DFT results

compound & space group & case & method & dopant's formation energy in mid-gap [eV] \\
\hline
K2NaY2(AsO4)3 & I4_1/acd & Ge at the As position & the study of a defect (r2SCAN, against HSE06's band edges) & 0.70 \\
Be2GaPN4 & I-4 & Li at the Be position & the study of a defect (r2SCAN, against HSE06's band edges, with one trapped carrier's self-interaction removed) & 0.56 \\
Na2Ti3O7 & P2_1/m & Al at the Ti position & the study of a defect (r2SCAN, against HSE06's band edges, with one trapped carrier's self-interaction removed) & 0.49 \\
RaGeSi5N8 & Cm & B at the Si position & the study of a defect (r2SCAN, against HSE06's band edges) & 0.51 \\
Zn2PCl & I-42d & Li on Zn's site & the study of a defect (r2SCAN, against HSE06's band edges) & 1.49 \\
CsLuSi4Te10 & I-4 & B on Si's site & the study of a defect (r2SCAN, against HSE06's band edges) & 0.97 \\
Cd2ZnTe3 & Cc & Na at the Cd position & the study of a defect (r2SCAN+rVV10, against HSE06's band edges) & 0.48 \\
NaAgGa2O4 & Pc & Zn at the Ga position & the study of a defect (r2SCAN, against HSE06's band edges, with one trapped carrier's self-interaction removed) & 1.63 \\